* amorphous ternary oxide containing indium and zinc in a mole ratio of 1 to 3, O atom (bonded to 2 In and 2 Zn; 3.88 Å from the defect) at an O vacancy (charge 0; the missing O was bonded to 1 In and 3 Zn; nearest metals Zn at 1.7 Å, Zn at 1.9 Å, In at 2.2 Å, Zn at 2.4 Å and Zn at 3.1 Å): HSE06 on r2SCAN geometries (remark: such values missed their lab check; a learned potential made the glass; it may ionize in a larger cell) quadrupole coupling C_Q of ¹⁷O 3.71 MHz